[r2SCAN meta-GGA] Y2Ni3CuGa4 (space group P-4m2, #115): yttrium electric field gradient (Vzz) = 3.50 ×10²¹ V/m², ηQ(Y) = 0.20, copper electric field gradient (Vzz) = 1.95 ×10²¹ V/m², ηQ(Cu) = 0.00, Cu quadrupolar coupling magnitude = 10.4 MHz, highest Cu NQR frequency = 5.18 MHz
[r2SCAN meta-GGA] Cd2ZnPuO6 (space group R3, #146): magnetic moment per atom = 0.00 μB per atom
[r2SCAN meta-GGA] Mg2CuAuAs2 (space group Pm): elastic constant C46 = 13.2 GPa
[r²SCAN + SOC] Ba2B5O9(OH) (space group P2_1/c, #14): spin splitting ΔEVB = 0.00 meV, valence-band spin-splitting coefficient α = 0.00 eV Å, conduction-electron spin splitting = 0.00 meV, conduction-band spin-splitting constant α = 0.00 eV Å
[r2SCAN meta-GGA] TiPd2Al3 (space group P4/mmm, #123): color coordinate L* = 78, redness (a*) = -1, CIELAB b* = 10, CIE 1976 a,b chroma = 10
[r2SCAN meta-GGA] Sr3Ir2Ga9 (space group Immm): volume per atom = 20.4 Å³ per atom
[HSE06 hybrid DFT] TlFe2Cl8 (space group C2/m, #12): computed min. direct gap = 1.14 eV, computed Eg^SOC = 1.09 eV
[HSE06 hybrid DFT] AgMg2SnSe4 (space group I-42m, #121): largest unsigned sphere-projected magnetic moment among tin sites = 0.15 μ_B, largest unsigned sphere-projected magnetic moment among selenium sites = 0.12 μ_B
[r2SCAN meta-GGA] La12Ni2Ir5 (space group C2/m, #12): mean Bader atomic volume of lanthanum = 26.4 Å^3, mean Bader atomic volume of nickel = 24.9 Å^3, mean Bader atomic volume of iridium = 37.5 Å^3
[r²SCAN+rVV10] Sr6Br5Cl7 (space group Amm2, #38): hole eff. mass (c direction) = 3.0 m_e, hole effective mass along the b axis = 4.4 m_e, a-axis hole effective mass = 4.9 m_e
[r2SCAN meta-GGA] BaAg2GeAs (space group I4mm) (remark: metallic, and in good metals electrons carry most of the heat): K/G = 1.86, longitudinal speed of sound = 3.83 km/s, shear wave velocity = 2.14 km/s, Debye velocity = 2.38 km/s, ΘD = 248 K, lower limit of lattice thermal conductivity = 0.55 W m-1 K-1
[r2SCAN meta-GGA] Au3PoO6 (space group C2/m, #12): electron DOS mass mde = 3.0 m_e, effective density of states in the conduction band at 300 K = 1.3e+20 cm^-3, energy separation to the next conduction band of the same spin = 0.12 eV, hole eff. mass = 0.65 m_e, hole density-of-states effective mass = 3.9 m_e, effective density of states in the valence band at 300 K = 1.9e+20 cm^-3